DFT results

TiSnSiO6 [P1, triclinic]
functional: PBEsol
remark: doubtful: the cell and its end members may not have kept one structure
energy of mixing from TiSi2O6 and TiSn2O6 in the C2 structure: 71.27 meV/atom